Calculated properties

the oxygen vacancy with 2 added hydrogen atoms near the interface of SiO2 deposited on 4H-SiC(11-20) (within non-crystalline SiO2, 0.6 Å from interface no. 1) was studied in r2SCAN meta-GGA (remark: one site in one model; the passivant doesn't stay bonded at the defect; this method missed its lab check), where its r(O-H) at charge 0 equals 0.965 angstrom, its ωe of the O-H stretch, charge state 0 equals 3731 cm^-1, its anharmonic O-H stretch LVM frequency, charge state 0 equals 3536 cm^-1, its O-D stretch frequency in the harmonic approximation, charge state 0 equals 2716 cm^-1 and its anharmonic ν(O-D), q = 0 equals 2612 cm^-1.